Calculated properties

GaAs, As_Ga-Be_Ga, charge 0, spin 1/2, about Cs symmetry, nucleus: As with 3 Ga at 2.48 to 2.49 Å and 1 As at 2.52 Å, 4.13 Å from the atom with the most spin, mean of 2 alike; r2SCAN on HSE06 geometries (remark: the isotropic part lacks core polarization; in a test radical the isotropic part was over 25% off the all-electron value); ⁷⁵As isotropic hfcc 107 MHz; axial hyperfine interaction parameter b for ⁷⁵As (where A∥ = a + 2b) 45.3 MHz